Simulation summary

r2SCAN+rVV10//rev-vdW-DF2 gives Rh(CH$_2$CHCH$_2$)(ads) → Rh(CH$_2$CHCH)(ads) + H(ads) on Si-terminated RhSi(011) (MnP type, axes b < a < c) (remark: the same calculation in rev-vdW-DF2 missed its lab check; the barrier may be too low, as DFT didn't follow the whole path) a forward activation barrier from the adsorbed reactant of 1.26 eV.